DFT results

lanthanum copper sulfide LaCuS₂ (P2₁/c, monoclinic), (111̄)-oriented surface, against: water / band alignment (HSE06, as a correction to r²SCAN) / CBM energy above the H⁺/H₂ level at pH 7 (HSE06): 0.78 eV / band-edge overpotential for oxygen evolution χ(O₂) at pH 7 (HSE06): 0.22 eV / limiting driving force for water splitting at pH 7 (HSE06): 0.22 eV